First-principles data

Formula & Space group & System & Theory & Remark & Result \\
\hline
(1 0 0) PdZn3 surface & I4/mmm & thickness t = 7.4 Å & HSE06 & - & density of states within about 0.2 eV of the Fermi energy 0.232 states/eV per atom \\
Ca2Pd6Si & R-3m & substitutional tin on the silicon site (Sn(Si)), sublattice concentration 1/4 & MACE-MPA-0 (machine-learned potential) & doubtful & substitution energy E_sub 1.52 eV \\
(0 0 1) Mg5Pt2 surface & C2/c & thickness t = 7.5 Å & r²SCAN & - & work function Φ 3.91 eV \\
Sr3Zn3Ga & P-1 & - & PET-MAD-S 1.6 (machine-learned potential) & - & shear modulus (VRH average) 14.70 GPa; Young's modulus (Voigt–Reuss–Hill average) 38.14 GPa; ν_VRH 0.298; speed of sound (longitudinal, polycrystalline) 3.356 km/s; polycrystalline shear wave velocity 1.801 km/s; Debye temperature from elastic wave velocities 197.9 K \\